Computed values

Within r²SCAN+rVV10, one triplet O2 molecule in phosphosilicate glass (P/Si molar ratio 0.125, simulated as Si32P4O74) (at one cell's bottleneck, in a ring of 9 Si, 1 P and 10 O atoms, centred 1.44 Å from the nearest atom of the undisturbed glass, closest contact O to O 2.55 Å, at the transition state) (remark: the glass is a bond-switching model; the search can miss sites where the gas takes an electron or reacts) is found to have a q_Bader(molecule) of -0.04 e, a retained fraction of the free molecule's spin moment, m/m_free of 0.98, an intramolecular bond distance of 1.222 Å, a maximum atomic displacement of the glass of 1.71 Å and a glass-network distortion energy ΔE_dist of 0.51 eV.

Within r²SCAN+rVV10, an unsupported 6-cation-layer (001) slab cleaved from ferroelectric o-Hf0.5Zr0.5O2 (Pca21) (P_s along c, interleaved Hf and Zr atomic layers, each surface carrying 3 H2O and the positive one donating 1 H⁺ to the negative one, counts per 26 Å² cell) (remark: not checked against measurements; some molecules are loosely bound and turn easily; sensitive to the arrangement of H; the k-mesh can miss a band edge) is found to have an ionization energy (IE) of the surface toward which the polarization points of 6.36 eV, an E_vac − E_VBM at the negative polar surface of 5.42 eV, an electron affinity E_vac − E_C on the side with positive bound polarization charge of 1.77 eV, an electron affinity χ of the negatively poled surface of 0.82 eV and a calculated E_gap (counting any surface states) of 4.6 eV.

Within ωB97X-V, the transition state for the gas-phase protolysis reaction WCl6 + CH3OH → W(CH3O)Cl5 + HCl (singlet PES) is found to have an imag. freq. (abs. value) of 718 cm-1 and a sum of Hirshfeld charges on the atoms of the first reactant of -0.09 e.

Ca2InN (Cmcm) (r2SCAN structure, axes a < c < b) was studied in HSE06 + Boltzmann transport with a constant relaxation time (remark: the same calculation in r2SCAN missed its lab check on Hall coefficients for a constant mean free path; so anisotropic that a polycrystal's value can lie far from the mean; numerically unsure, as it hardly conducts in one direction), where its ordinary Hall coefficient for B ∥ a and ω_cτ ≪ 1 at 295 K (R_H < 0 for electrons) equals 5.69 ×10⁻¹⁰ m³/C, its weak-field ordinary Hall coefficient at 295 K with the magnetic field along the b axis equals 5.54 ×10⁻¹⁰ m³/C, its R_H (ordinary, B → 0, B ∥ c, T = 295 K, negative if electron-like) equals 7.70 ×10⁻¹⁰ m³/C and its ordinary Hall coefficient R_0 in the weak-field limit at 295 K, averaged over directions (negative for electron-like carriers) equals 6.31 ×10⁻¹⁰ m³/C.